r²SCAN+rVV10 with HSE06 band edges run on tetragonal HfO2(001) with a Ta(100) overlayer (remark: this method failed a lab check: a barrier's change between two metals on one substrate) finished: n-type barrier height = 1.78 eV, p-type barrier height = 4.53 eV
r²SCAN with hybrid band edges run on GaN with an a-Al0.5La0.5O0.91N0.39 overlayer (remark: a learned potential made the glass; this method failed a lab check: barrier for electrons) finished: CBO (barrier for electrons) = 1.50 eV
r²SCAN+rVV10 with HSE06 band edges run on CaF2(111) with a Mg(0001) overlayer (remark: this method failed a lab check: a barrier's change between two metals on one substrate) finished: n-type barrier height = 2.49 eV, p-type barrier height = 7.00 eV
r²SCAN+rVV10 with HSE06 band edges run on P63/mmc Hf(10-10) on Pmn21 Cu2ZnSiS4(110) (remark: this method failed a lab check: a barrier's change between two metals on one substrate) finished: n-type barrier height = 1.07 eV, p-type barrier height = 1.63 eV
r²SCAN+rVV10 with HSE06 band edges run on CaPtF6(11-20) with a Co2Si(001) overlayer (remark: this method failed a lab check: a barrier's change between two metals on one substrate) finished: n-type barrier height = 0.858 eV, p-type barrier height = 3.79 eV
r²SCAN+rVV10 with HSE06 band edges run on Sb(0001)/1L-SnS contact (remark: this method failed a lab check: a barrier's change between two contacts, against spectra) finished: n-type barrier height = 1.09 eV, p-type barrier height = 1.05 eV
r²SCAN+rVV10 with HSE06 band edges run on B6As(10-11) with a Pt(111) overlayer, lattice match 2 (remark: this method failed a lab check: a barrier's change between two metals on one substrate) finished: n-type barrier height = 1.96 eV, p-type barrier height = 1.43 eV
r²SCAN+rVV10 with HSE06 band edges run on P42/mnm RuO2(101) on P21/c ZrO2(110) (remark: this method failed a lab check: a barrier's change between two metals on one substrate) finished: n-type barrier height = 2.80 eV, p-type barrier height = 2.40 eV
r²SCAN+rVV10 with HSE06 band edges run on Ca2Ge(100) with a V6Si5(110) overlayer, lattice match 2 (remark: this method failed a lab check: a barrier's change between two metals on one substrate) finished: n-type barrier height = 0.387 eV, p-type barrier height = 0.307 eV
r²SCAN+rVV10 with HSE06 band edges run on trigonal SiO2(01-11) with a CuAl2(110) overlayer (remark: this method failed a lab check: a barrier's change between two metals on one substrate) finished: n-type barrier height = 3.02 eV, p-type barrier height = 4.85 eV
r²SCAN+rVV10 with HSE06 band edges run on WSi2(110)/1L-SnS2 contact (remark: the sheet didn't stay whole; this method failed a lab check: a barrier's change between two contacts, against spectra) finished: n-type barrier height = 0.413 eV, p-type barrier height = 2.05 eV
r²SCAN+rVV10 with HSE06 band edges run on GaGeTe(0001) with a Zr5Ge3(0001) overlayer (remark: this method failed a lab check: a barrier's change between two metals on one substrate) finished: n-type barrier height = 0.809 eV, p-type barrier height = -0.00528 eV